When unstrained SiC (4H, P63mc) is measured, the electronic permittivity is 6.78 (along c). At the GGA-PBE level, 4H-SiC (-2.4% biaxial strain in the (0001) plane) shows a min. optical phonon freq. at Γ (imag. as negative) of 190.0 cm^-1 and a direction-averaged optical dielectric constant of 7.048.